LDA on r2SCAN+rVV10 geometries predicts that an unsupported (-111) nanosheet comprising 6 cationic layers of m-HfO2 (P21/c) (magnesium doping in the outermost cation plane, 1 Mg in place of Hf plus 1 O vacancy per 44 Å², bare surfaces) (remark: not checked against measurements) has a solution energy (taking up rock-salt MgO and giving off monoclinic HfO2) of 0.293 eV per Mg and a vacuum-level step change ΔΔE_vac (doped minus undoped, dopant side minus opposite side) of -0.29 eV.